Compound; Space group; System; Functional; Remark; Conduction-band effective mass [m_0]
K2PuCl6; C2/m; -; PBEsol+U+D4; doubtful; 3.96
BaHfSe3; I4/mcm; -; DFT (PBEsol); -; 0.28
C₇H₃F₂As; P2₁/m; -; vdW-DF2; -; 3.27
AuBiCs₂; Cmcm; -3% biaxial strain in the (100) plane; r2SCAN meta-GGA; -; 0.58
ordered AlP₀.₄As₀.₆; I4̄m2; -; mBJ; doubtful; 0.37
C₂₄H₁₆F₄I₂N₂; P1̄; +1.2% uniaxial strain along [010]; rVV10; doubtful: the k-points may have missed a band edge, or a crossing of bands; 6.96
C₂N₂S₃; Pnma; at 4 GPa; rev-vdW-DF2; -; 0.71
Ag₂GeO₄Pb; I222; -; r2SCAN meta-GGA; -; 0.72
AlB₂In₂N₅; Cm; -; r2SCAN meta-GGA; -; 0.29
CsHS; P2₁/m; on the lattice of CsHSe; HISS; -; 0.41
C₈H₈ClNO₆; P1̄; -; rVV10; -; 3.00
Cl₂Rb; I4/mmm; -1.5% biaxial strain in the (110) plane; AM05; -; 1.43